Computed values

ordered GaSe0.75S1.25 (space group P1), under biaxial strain of +2.4% in the (001) plane; r²SCAN; lowest optical phonon frequency at Γ (imaginary shown as negative) 51.70 cm^-1; orientationally averaged electronic relative permittivity εr,∞ 6.174; static refractive index n(0) averaged over directions 2.485
PtSb2Zr6 (space group P-62m), +3.6% (11-20) biaxial strain, out-of-plane dimension fixed; r²SCAN; lowest optical phonon frequency at Γ (imaginary shown as negative) 85.97 cm^-1
Cd2HgS2Te (space group Imm2); PET-OMAD-S (machine-learned potential); lowest optical phonon frequency at Γ (imaginary shown as negative) 20.77 cm^-1; average κL at 300 K 0.885 W/(m·K); orientation-averaged phonon thermal conductivity at 300 K for isotopically pure material 0.892 W/(m·K)
HfO8SrV2 (space group C2/m), -1.5% uniaxial deformation along [001]; GGA-PBEsol; lowest optical phonon frequency at Γ (imaginary shown as negative) 44.00 cm^-1; orientationally averaged electronic relative permittivity εr,∞ 3.896; static refractive index n(0) averaged over directions 1.974
As3B4N (space group Amm2); GGA-PBEsol; lowest optical phonon frequency at Γ (imaginary shown as negative) -206.9 cm^-1
AuBaCu (space group P-6m2); HSE06; lowest optical phonon frequency at Γ (imaginary shown as negative) 74.90 cm^-1
Ca2O6RuSc (space group Fm-3m); r²SCAN (remark: not the ground state); lowest optical phonon frequency at Γ (imaginary shown as negative) -223.0 cm^-1
CsBaF3 (space group R3c), on the lattice of FrBaF3; r²SCAN; lowest optical phonon frequency at Γ (imaginary shown as negative) 47.07 cm^-1